Formula; Symmetry; System; Functional; Result
SrBiO3(11-20) surface; R-3; 9.1 Å film; MACE-MPA-0 (machine-learned potential); E_surf 0.52 J/m^2
scandium polonide(11-20) surface; P63/mmc; 6.0 Å film; BEEF-vdW; near-Fermi-level density of states (DOS, window half-width ≈ 0.2 eV) 0.882 states/eV per atom
V2FeNiSn2; I-42d; -; DFT-r2SCAN; atomic volume 16.1 Å³ per atom
strontium metaantimonate; C2/m; -; DFT-r2SCAN; electron band mass 0.42 mₑ